* (101) alpha-tellurium dioxide surface: DFT (r2SCAN) surface energy 0.36 J/m2
* (015) orthorhombic WMn2B4 surface [No. 71]: DFT (r2SCAN) surface energy 2.13 J/m2
* (105) tetragonal Zr2SnO2 surface [No. 139]: DFT (r2SCAN) surface energy 1.13 J/m2
* (210) orthorhombic MnPd2Zn surface [No. 51]: DFT (r2SCAN) surface energy 1.33 J/m2
* Sc2BiTe [P63/mmc], (10-12) surface: DFT (r2SCAN) surface energy 0.74 J/m2
* (210) cubic Nb6BeSn surface [No. 200]: DFT (r2SCAN) surface energy 1.84 J/m2
* MnFeAl [P4/mmm], (101) surface: DFT (r2SCAN) surface energy 1.95 J/m2
* MgB12H9 [P-3m1], (10-10) surface: DFT (r2SCAN) surface energy 0.72 J/m2
* (10-11) trigonal Hf8N7 surface [No. 164]: DFT (r2SCAN) surface energy 2.36 J/m2
* (11-21) hexagonal TaNiB surface [No. 189], no spin: DFT (r2SCAN) surface energy 2.98 J/m2
* (001) monoclinic Mn2VO5 surface [No. 15]: DFT (r2SCAN) surface energy 0.85 J/m2
* (100) cubic TiMnFe4 surface [No. 216]: DFT (r2SCAN) surface energy 2.37 J/m2